Crystal  Functional  Interface energy [J/m²]
PdSb2/3C-SiC(001) contact  r²SCAN  1.26
Er3Si5/AlN(0001) contact  r²SCAN  0.66
Yb3Si5/H-terminated diamond(111) contact  r²SCAN  0.26
Ca2In/InAlAs2(001) contact  r²SCAN  -1.24